Computed values

Calculations on a neutral Ca-site vacancy (VCa) in CaBe2Ge2 (calcium beryllium germanide) (No. 129) (30-atom supercell, elemental reference states) with DFT (PBE) yield a defect formation energy of 2.83 eV.
With DFT (PBEsol), we obtain for a neutral Ta antisite on the Nb site (TaNb) in Ta2NbC3 (tantalum niobium carbide) (No. 164) (24-atom supercell, elemental reference states) a defect formation energy of -0.04 eV.
With r2SCAN+rVV10, we obtain for a neutral Li interstitial in TiSn2Se6 (R-3) (36-atom cell, from the pure elements) (remark: doubtful: it includes the strain energy of another functional's geometry) a defect formation energy of -2.26 eV.
Calculations on a neutral Ge-site vacancy (VGe) (site 3 of 4) in ordered Si0.375Ge0.625 (No. 25) (in-plane biaxial strain of +0.75%, (100) orientation (pseudocubic {110}), 32-atom simulation cell, Ge-rich growth conditions) with optB88-vdW (remark: doubtful: it includes the strain energy of another functional's geometry) yield a defect formation energy of 2.53 eV.
Calculations on a neutral H interstitial in Pt2Si (I4/mmm) (24-atom cell, Pt-rich) with DFT (PBEsol) yield a defect formation energy of 1.17 eV.
Calculations on a neutral Cd antisite on the Hg site (CdHg) in CdHgZnS3 (cadmium mercury zinc sulfide) (No. 156) (24-atom supercell, elemental reference states) with PBE+D3 yield a defect formation energy of -0.79 eV.
Calculations on a neutral Zr vacancy in ZrGeO4 (I41/a) (24-atom cell, from the pure elements) with MACE-MPA-0+D3(BJ) (machine-learned potential) yield a defect formation energy of 16.43 eV.
With DFT (PBEsol), we obtain for a neutral Lu vacancy in LuCu5 (I-4m2) (under -2% of biaxial strain in the (001) plane, 24-atom cell, Cu-rich) a defect formation energy of 2.45 eV.
With PET-OMat-S (machine-learned potential), we obtain for a neutral W-on-Mo antisite (site 1 of 2) in TaWMo2Se8 (Pmm2) (24-atom cell, from the pure elements) (remark: doubtful: it includes the strain energy of another functional's geometry) a defect formation energy of 0.37 eV.
With DFT (PBEsol), we obtain for a neutral O vacancy (site 6 of 6) in Ga3AlO6 (Cm) (30-atom cell, from the pure elements) a defect formation energy of 4.98 eV.
Calculations on a neutral O-site vacancy (VO) (site 6 of 6) in ordered Hf0.25Zr0.75O2 (No. 25) (24-atom supercell, elemental reference states) with LAK (remark: doubtful: it includes the strain energy of another functional's geometry) yield a defect formation energy of 6.24 eV.
With PET-MAD-S 1.6 (machine-learned potential), we obtain for a neutral Ge-site vacancy (VGe) (site 2 of 2) in Si4CGe3 (No. 38) (32-atom supercell, elemental reference states) a defect formation energy of 1.44 eV.
With SevenNet-0 (machine-learned potential), we obtain for a neutral Zr-site vacancy (VZr) (site 1 of 2) in HfZr3Ti2N6 (hafnium zirconium titanium nitride) (No. 164) (48-atom supercell, elemental reference states) a defect formation energy of 2.79 eV.
Calculations on a neutral Pd-site vacancy (VPd) in C15 Laves phase BaPd2 (supercell size: 24 atoms, chemical potential limit: Ba-rich) with r2SCAN meta-GGA yield a defect formation energy of 0.63 eV.
With revTPSS, we obtain for a neutral O-site vacancy (VO) (site 2 of 2) in BaSrNb2O6 (barium strontium niobium oxide) (No. 65) (30-atom supercell, elemental reference states) (remark: doubtful: it includes the strain energy of another functional's geometry) a defect formation energy of 6.05 eV.
Calculations on a neutral Ta vacancy in TaWN2 (Pmm2) (32-atom cell, from the pure elements) with PET-MAD-S 1.6 (machine-learned potential) yield a defect formation energy of -0.44 eV.
Calculations on a neutral Mo antisite on the Se site (MoSe) (site 4 of 4) in ordered W0.25Mo0.75Se2 (No. 25) (24-atom supercell, elemental reference states) with rev-vdW-DF2 yield a defect formation energy of 4.94 eV.
With DFT (PBE), we obtain for a neutral Cd-site vacancy (VCd) in potassium trichlorocadmate (No. 221) (40-atom supercell, elemental reference states) (remark: doubtful: it includes the strain energy of another functional's geometry) a defect formation energy of 4.36 eV.
With SevenNet-l3i5 (machine-learned potential), we obtain for a neutral O-site vacancy (VO) (next to 1 Nb and 2 Sb) in NbSbO5 (No. 9) (28-atom supercell, elemental reference states) a defect formation energy of 2.84 eV.
Calculations on neutral Li in an interstitial position (Li_i) in ordered In0.5Al1.5O3 (No. 146) (40-atom supercell, elemental reference states) with PBE+rVV10L (remark: doubtful: it includes the strain energy of another functional's geometry) yield a defect formation energy of 1.14 eV.
With SevenNet-l3i5 (machine-learned potential), we obtain for a neutral H interstitial in BaCuP (P63/mmc) (24-atom cell, from the pure elements) a defect formation energy of 0.03 eV.
Calculations on a neutral Ca-site vacancy (VCa) in intermetallic CaAu5 (No. 216) (supercell size: 24 atoms, chemical potential limit: Ca-rich) with DFT (PBEsol) yield a defect formation energy of 3.52 eV.
Calculations on a neutral Ni antisite on the Ti site (NiTi) in intermetallic TiNi5 (No. 216) (supercell size: 24 atoms, chemical potential limit: Ni-rich) with DFT-LDA yield a defect formation energy of 1.58 eV.
With DFT (PBEsol), we obtain for a neutral Ta vacancy in a sheet of TaS2 (36-atom cell, Ta-rich) (remark: doubtful) a defect formation energy of 4.07 eV.